Simulation summary

## Ba2SrSi6 (P-3m1), (11-20) surface, 8.0 Å film
GGA-PBEsol results
specific surface energy: 0.6 J/m2